DFT results

We ran r²SCAN on Ge₂IrPd₇Si₆ in Pm and found that its electronic DOS in a window of about ±0.4 eV centered on the Fermi energy is 0.243 states/eV per atom.

When N₆Nb₅Ta in Imm2 (-3% uniaxial deformation along [001]) is calculated with GGA-PBEsol, the electronic DOS in a window of about ±0.4 eV centered on the Fermi energy is 0.125 states/eV per atom, the strain energy E_s is 16.32 meV per atom and the uniaxial tensile stress (negative in compression) is -16.56 GPa.

When Sr3CuFe2O6 in P4/mmm is calculated with GGA-PBEsol, the electronic DOS in a window of about ±0.4 eV centered on the Fermi energy is 0.427 states/eV per atom, the spin polarization around the Fermi energy is -65.95 % and the maximum site-projected spin moment is 3.046 Bohr magnetons.

We ran GGA-PBE on Nb₂O₈VW in C2/m (+1.6% biaxial strain in (100), no Poisson relaxation) (remark: not the ground state) and found that its electronic DOS in a window of about ±0.4 eV centered on the Fermi energy is 0.567 states/eV per atom, its spin polarization around the Fermi energy is 12.45 %, its maximum site-projected spin moment is 1.611 Bohr magnetons, its strain energy E_s is 7.585 meV per atom and its direction-averaged in-plane stress σ_ip (positive for tension) is 6.389 GPa.

We ran GGA-PBEsol on Ge₆Hf₄Ni₇ in Im3̄m ((001) in-plane biaxial strain of +3%) and found that its electronic DOS in a window of about ±0.4 eV centered on the Fermi energy is 0.718 states/eV per atom, its strain energy E_s is 17.96 meV per atom and its direction-averaged in-plane stress σ_ip (positive for tension) is 6.716 GPa.

When WC2SiO8 in P3 is calculated with GGA-PBE, the electronic DOS in a window of about ±0.4 eV centered on the Fermi energy is 0.350 states/eV per atom.

When Ag₃Au₂Ga₂In₅ in Cm is calculated with GGA-PBEsol, the electronic DOS in a window of about ±0.4 eV centered on the Fermi energy is 0.324 states/eV per atom.

When Re2S3Se in P-6m2 is calculated with vdW-DF-cx, the electronic DOS in a window of about ±0.4 eV centered on the Fermi energy is 0.784 states/eV per atom.

We ran LDA on AlC₄SiTi₆ in P6̄m2 (+3% biaxial strain in (0001), no Poisson relaxation) (remark: doubtful: the average over energy may be far from the value at the Fermi level itself, and can even change the other way) and found that its electronic DOS in a window of about ±0.4 eV centered on the Fermi energy is 0.335 states/eV per atom.

We ran PBE+D3(BJ) on ordered NbS₀.₅Se₁.₅ in P6̄m2 ((0001) in-plane biaxial strain of +0.5%) (remark: doubtful) and found that its electronic DOS in a window of about ±0.4 eV centered on the Fermi energy is 0.714 states/eV per atom.

We ran r²SCAN on Pt2NCl in P42 and found that its electronic DOS in a window of about ±0.4 eV centered on the Fermi energy is 0.572 states/eV per atom.

When Si3C2Ge in Pmm2 is calculated with SCAN, the electronic DOS in a window of about ±0.4 eV centered on the Fermi energy is 0.127 states/eV per atom.